Calculated properties

Q: What does DFT-PBEsol give for trigonal Ag2PbS2 in P-3m1 (on the lattice of BaAg2S2)?
A: The lowest zone-centre optic mode frequency (negative when imaginary) is -35.35 cm^-1.

Q: What does DFT-PBEsol give for CdHf3N4 in Pm-3m?
A: The lowest zone-centre optic mode frequency (negative when imaginary) is 107.7 cm^-1.

Task: estimate the DFT-PBEsol result for tetragonal Co2F2OSe2Sr2 in I4/mmm (at 12 GPa).
Answer: lowest zone-centre optic mode frequency (negative when imaginary) 115.0 cm^-1

Q: What does DFT-PBEsol give for Al3N2P in P3m1 (+3% shear strain between [0001] and [11-20])?
A: The lowest zone-centre optic mode frequency (negative when imaginary) is 61.56 cm^-1.

Q: What does DFT-PBEsol give for monoclinic ordered Sc0.5In0.25Ga0.25N in Pm (on the lattice of Sc2InAlN4)?
A: The lowest zone-centre optic mode frequency (negative when imaginary) is 99.55 cm^-1.

Task: estimate the DFT-r2SCAN result for MnFe2Ni3 in P2/m (remark: doubtful: it relaxed to a cell whose proportions differ from the given one's by over 8%).
Answer: lowest zone-centre optic mode frequency (negative when imaginary) -40.68 cm^-1

Q: What does DFT-r2SCAN give for tetragonal CuO2P2Y2Zn in P-4m2?
A: The lowest zone-centre optic mode frequency (negative when imaginary) is 58.76 cm^-1.

Task: estimate the PET-MAD-S 1.6 (machine-learned potential) result for wurtzite GaN in P63mc (+6.75% shear strain between [1-100] and [11-20]).
Answer: lowest zone-centre optic mode frequency (negative when imaginary) 138.2 cm^-1

Q: What does DFT-HSE06 give for monoclinic Ca2Cd3Se4Te in Cm (+2.25% uniaxial strain along [100])?
A: The lowest zone-centre optic mode frequency (negative when imaginary) is 25.16 cm^-1.

Task: estimate the vdW-DF3-opt2 result for monoclinic CaCl2N2 in C2/m (+2.4% biaxial strain in the (001) plane).
Answer: lowest zone-centre optic mode frequency (negative when imaginary) 36.34 cm^-1

Q: What does r²SCAN+D3(BJ) give for Bi2Te3-type diindium tritelluride?
A: The lowest zone-centre optic mode frequency (negative when imaginary) is -40.86 cm^-1.

Q: What does PET-MAD-S 1.6 (machine-learned potential) give for BaMg2Ag2 in I4/mmm?
A: The lowest zone-centre optic mode frequency (negative when imaginary) is 84.56 cm^-1.